DFT results

formula & symmetry & case & functional & result \\
\hline
Al$_3$AuLa & I4mm & - & DFT-PBEsol & density of states within about 0.4 eV of the Fermi level 0.291 states/eV per atom \\
NiSi$_2$ & - & (111)-cut slab, slab thickness of about 12 Å & DFT-PBE & density of states within about 0.2 eV of the Fermi level 0.303 states/eV per atom \\
S$_2$Ti & P$\bar{3}$m1 & nanosheet, layer number N = 1 & DFT (LDA) & cleavage energy 0.37 J/m² \\
alpha-CdSO4 & Pmn21 & neutral Cd vacancy, 24-atom cell & PBE+D3(BJ) & net spin moment of the cell 1.999 μB; largest spin moment on one atom 0.295 μB \\
Sc$_2$Si$_3$Y$_2$ & P$\bar{6}$m2 & (11$\bar{2}$0) facet, 11.8 Å slab & DFT-r2SCAN & work function 3.78 eV \\
OZr$_3$ & R$\bar{3}$c & - & BLYP & density of states within about 0.4 eV of the Fermi level 0.658 states/eV per atom \\
HfS$_2$Te & P2$_1$/m & nanosheet, 2-layer stack & PBE+D3(BJ) & cleavage energy 0.54 J/m² \\
GeN$_8$Si$_5$ & I$\bar{4}$ & neutral vacancy on the Si sublattice (V$_{\mathrm{Si}}$) (site 2 of 2), simulation box of 28 atoms & PBE+D3(BJ) & calculated widest gap near the Fermi level 2.252 eV; calculated gap between filled and empty levels 0.000 eV \\